Calculated properties

At the PBE0-D3(BJ)//ωB97X-D3(BJ) level, the gas-phase dissociative ionization e⁻ + GeH3(NEt2) → GeH2(NEt2)⁺ + H + 2 e⁻ (remark: not checked against measurements) shows a thermochemical threshold energy at 0 K of 9.51 eV.
At the ωB97M-V//ωB97X-D3(BJ) level, the dissociative attachment process e + ZrCl₄(NH₃) → Cl + ZrCl₃(NH₃)⁻ in the gas phase (remark: not checked against measurements) shows a thermochemical threshold energy at 0 K of 3.80 eV.
According to B2GP-PLYP-D3(BJ)//ωB97X-D3(BJ), the gas-phase dissociative ionization e⁻ + Zn(NHtBu) → Zn⁺ + NHtBu + 2 e⁻ (remark: not checked against measurements) has a thermochemical threshold energy at 0 K of 10.11 eV.
According to ωB97M-V//ωB97X-D3(BJ), the gas-phase dissociative ionization e⁻ + VO(OH)3 → VO(OH)2 + OH⁺ + 2 e⁻ (remark: not checked against measurements; unsure, as CCSD(T) disagrees) has a thermochemical threshold energy at 0 K of 16.82 eV.
According to CCSD(T)//ωB97X-D3(BJ), the gas-phase dissociative electron attachment e⁻ + TaEtCl → TaEt + Cl⁻ (remark: not checked against measurements; a ground state's spin is unsure; spin-contaminated) has a thermochemical threshold energy at 0 K of 1.62 eV.
According to PBE0-D3(BJ)//ωB97X-D3(BJ), the dissociative attachment process e + RuO₂Br₂ → Br + RuO₂Br⁻ in the gas phase (remark: not checked against measurements) has a thermochemical threshold energy at 0 K of -1.31 eV.
At the r²SCAN-D4//ωB97X-D3(BJ) level, gas-phase OH⁺ formation via e⁻ + VO(OH)₂ → VO(OH) + OH⁺ + 2e⁻ (remark: not checked against measurements) shows a thermochemical threshold energy at 0 K of 18.10 eV.
At the ωB97M-V//ωB97X-D3(BJ) level, the dissociative attachment process e + SnCl(OH)₃ → Cl + Sn(OH)₃⁻ in the gas phase (remark: not checked against measurements) shows a thermochemical threshold energy at 0 K of 0.73 eV.
At the r²SCAN-D4//ωB97X-D3(BJ) level, the dissociative attachment process e + RhCl₂(NH₂) → Cl⁻ + RhCl(NH₂) in the gas phase (remark: not checked against measurements; a ground state's spin is unsure) shows a thermochemical threshold energy at 0 K of -0.38 eV.
According to PBE0-D3(BJ)//ωB97X-D3(BJ), the gas-phase dissociative ionization e⁻ + GaMe(nBu) → Ga(nBu)⁺ + CH3 + 2 e⁻ (remark: not checked against measurements) has a thermochemical threshold energy at 0 K of 8.55 eV.
According to B2GP-PLYP-D3(BJ)//ωB97X-D3(BJ), the gas-phase dissociative electron attachment e⁻ + OsF → Os⁻ + F (remark: not checked against measurements; includes a large, rough spin-orbit shift) has a thermochemical threshold energy at 0 K of 3.43 eV.
According to ωB97M-V//ωB97X-D3(BJ), the gas-phase dissociative ionization e⁻ + SiMe2(SiMe3) → SiMe(SiMe3) + CH3⁺ + 2 e⁻ (remark: not checked against measurements) has a thermochemical threshold energy at 0 K of 12.58 eV.